First-principles data

Formula & Symmetry & Case & Theory & Remark & Result \\
\hline
Mg$_{2}$Cd$_{2}$TeSe$_{3}$ & No. 5 & temperature: 300 & DFT (r2SCAN) & - & lattice thermal conductivity in its best direction at 300 K by the Boltzmann equation in r2SCAN 5.19 W/(m K); mean lattice thermal conductivity with one isotope of each element at 300 K by the Boltzmann equation in r2SCAN 5.10 W/(m K); share of the heat-carrying phonons' scattering that is by four-phonon collisions at 300 K by the Boltzmann equation in r2SCAN 16.0 %; free path beyond which half of the heat is carried at 300 K by the Boltzmann equation in r2SCAN 140.7 nm; lattice thermal conductivity along a at 300 K by the Boltzmann equation in r2SCAN 4.96 W/(m K); lattice thermal conductivity along b at 300 K by the Boltzmann equation in r2SCAN 5.02 W/(m K) \\
SrCaGe & No. 62 & temperature: 300 & DFT (r2SCAN) & - & lattice thermal conductivity in its best direction at 300 K by the Boltzmann equation in r2SCAN 1.90 W/(m K); mean lattice thermal conductivity with one isotope of each element at 300 K by the Boltzmann equation in r2SCAN 1.86 W/(m K); share of the heat-carrying phonons' scattering that is by four-phonon collisions at 300 K by the Boltzmann equation in r2SCAN 10.0 %; free path beyond which half of the heat is carried at 300 K by the Boltzmann equation in r2SCAN 17.8 nm; lattice thermal conductivity along a at 300 K by the Boltzmann equation in r2SCAN 1.71 W/(m K); lattice thermal conductivity along b at 300 K by the Boltzmann equation in r2SCAN 1.90 W/(m K) \\
inverse perovskite Ti$_{3}$InC & - & temperature: 300 & DFT (r2SCAN) & without scattering by electrons; metallic, and in good metals electrons carry most of the heat; the lattice part leaves out scattering by electrons, so may be too high & lattice thermal conductivity in its best direction at 300 K by the Boltzmann equation in r2SCAN 16.55 W/(m K); mean lattice thermal conductivity with one isotope of each element at 300 K by the Boltzmann equation in r2SCAN 17.83 W/(m K); lattice thermal conductivity along a at 300 K by the Boltzmann equation in r2SCAN 16.55 W/(m K); lattice thermal conductivity along b at 300 K by the Boltzmann equation in r2SCAN 16.55 W/(m K); lattice thermal conductivity along c at 300 K by the Boltzmann equation in r2SCAN 16.55 W/(m K) \\